With DD-PBE0 on HSE06 geometries, we obtain for an Y substitutional on Zr paired with a F substitutional on O in monoclinic ZrO₂ (charge +1, spin 1/2, on the O site with 3 Zr at a mean 2.09 Å, about C1 symmetry, nucleus: Zr with 7 O at 2.05 to 2.28 Å, 2.18 Å from the atom with the most spin) (remark: the isotropic part lacks core polarization) an axial ⁹¹Zr hyperfine coupling b (A∥ = a + 2b) of 0.53 MHz.